DFT results

Si dangling bond (backed by three N) with the Si replaced by P, near the interface of Si3N4 on the polar faces of Al0.25Ga0.75N, amorphous Si3N4 on Al0.25Ga0.75N(000-1) (N face), interface no. 2, 5.1 Å from the interface into the Si3N4
functional: r2SCAN
remark: one site in one model; one charge is only metastable; the glass itself may hold the carrier; the same calculation in HSE06 missed its lab check
transition level above valence band of Al0.25Ga0.75N (-1/-2): 3.21 eV

N vacancy near the SiO2/polar-Al0.25Ga0.75N interfaces, 3.9 Å into the Al0.25Ga0.75N from interface 1, the metal face, (0001), of Al0.25Ga0.75N against SiO2, at a site bonded to 2 Al + 2 Ga
functional: TASK
remark: one site in one model; includes a wider rearrangement of the stack; not converged with the cell's size; an unsure charge correction; the same calculation in HSE06 missed its lab check
transition level above valence band of Al0.25Ga0.75N (+3/+1): 0.07 eV